DFT results

Calculations on a free-standing 1.48 nm diameter [110] nanowire of tetragonal CuAl₂ (space group I4/mcm) (modeled as a periodic Al₆₈Cu₃₄ cell of 102 atoms) with r2SCAN meta-GGA yield a mean bond-length relaxation (d_relaxed − d_ideal)/d_ideal from the ideal cut of -0.7 % and a largest center-to-center distance between atoms across the nanowire of 14.2 angstrom.
With DFT (PBEsol), we obtain for a free-standing 0.44 nm diameter [100] nanowire of cubic Pt (space group Fm3̄m) (periodic cell containing 4 atoms) a mean bond-length relaxation (d_relaxed − d_ideal)/d_ideal from the ideal cut of -5.4 % and a largest center-to-center distance between atoms across the nanowire of 2.5 angstrom.
Calculations on a free-standing 0.95 nm diameter [2-1-10] nanowire of hexagonal MoP (space group P6̄m2) (modeled as a periodic Mo₈P₈ cell of 16 atoms) with r2SCAN meta-GGA (remark: magnetic here, unlike the bulk, perhaps spuriously) yield a mean bond-length relaxation (d_relaxed − d_ideal)/d_ideal from the ideal cut of -1.2 % and a largest center-to-center distance between atoms across the nanowire of 8.9 angstrom.
Calculations on a free-standing 0.82 nm diameter [110] nanowire of cubic Ir (space group Fm3̄m) (periodic cell containing 10 atoms) with r2SCAN meta-GGA (remark: magnetic here, unlike the bulk, perhaps spuriously) yield a mean bond-length relaxation (d_relaxed − d_ideal)/d_ideal from the ideal cut of -2.2 % and a largest center-to-center distance between atoms across the nanowire of 6.9 angstrom.
Calculations on a free-standing 0.45 nm diameter [010] nanowire of orthorhombic Ru₂Si (space group Pnma) (modeled as a periodic Ru₃Si₂ cell of 5 atoms) with r2SCAN meta-GGA (remark: magnetic here, unlike the bulk, perhaps spuriously) yield a mean bond-length relaxation (d_relaxed − d_ideal)/d_ideal from the ideal cut of -3.8 % and a largest center-to-center distance between atoms across the nanowire of 3.0 angstrom.
Calculations on a free-standing 0.48 nm diameter [10-10] nanowire of hexagonal Os (space group P6₃/mmc) (periodic cell containing 6 atoms) with r2SCAN meta-GGA (remark: magnetic here, unlike the bulk, perhaps spuriously) yield a mean bond-length relaxation (d_relaxed − d_ideal)/d_ideal from the ideal cut of -5.4 % and a largest center-to-center distance between atoms across the nanowire of 3.2 angstrom.
Calculations on a free-standing 0.57 nm diameter [111] nanowire of cubic RuAl (space group Pm3̄m) (modeled as a periodic Al₅Ru₅ cell of 10 atoms) with r2SCAN meta-GGA (remark: magnetic here, unlike the bulk, perhaps spuriously) yield a mean bond-length relaxation (d_relaxed − d_ideal)/d_ideal from the ideal cut of -1.1 % and a largest center-to-center distance between atoms across the nanowire of 4.6 angstrom.
Calculations on a free-standing 1.55 nm diameter [100] nanowire of Ag (space group Fm-3m) (45 atoms per repeat) with r2SCAN meta-GGA yield a mean bond-length relaxation (d_relaxed − d_ideal)/d_ideal from the ideal cut of -0.8 % and a largest center-to-center distance between atoms across the nanowire of 14.5 angstrom.
Calculations on a free-standing 0.44 nm diameter [100] nanowire of cubic W (space group Im3̄m) (periodic cell containing 3 atoms) with r2SCAN meta-GGA (remark: magnetic here, unlike the bulk, perhaps spuriously) yield a mean bond-length relaxation (d_relaxed − d_ideal)/d_ideal from the ideal cut of -8.0 % and a largest center-to-center distance between atoms across the nanowire of 2.4 angstrom.
With r2SCAN meta-GGA, we obtain for a free-standing 1 nm diameter [010] nanowire of orthorhombic NiSi (space group Pnma) (modeled as a periodic Ni₁₁Si₁₁ cell of 22 atoms) a mean bond-length relaxation (d_relaxed − d_ideal)/d_ideal from the ideal cut of -1.9 % and a largest center-to-center distance between atoms across the nanowire of 8.5 angstrom.
Calculations on a free-standing 0.49 nm diameter [110] nanowire of IrAl (space group Pm-3m) (6 atoms per repeat, as Al3Ir3) with r2SCAN meta-GGA (remark: magnetic here, unlike the bulk, perhaps spuriously) yield a mean bond-length relaxation (d_relaxed − d_ideal)/d_ideal from the ideal cut of -5.0 % and a largest center-to-center distance between atoms across the nanowire of 3.9 angstrom.
With r2SCAN meta-GGA, we obtain for a free-standing 0.82 nm diameter [110] nanowire of MoSi2 (space group I4/mmm) (18 atoms per repeat, as Mo6Si12) (remark: magnetic here, unlike the bulk, perhaps spuriously) a mean bond-length relaxation (d_relaxed − d_ideal)/d_ideal from the ideal cut of -1.9 % and a largest center-to-center distance between atoms across the nanowire of 7.8 angstrom.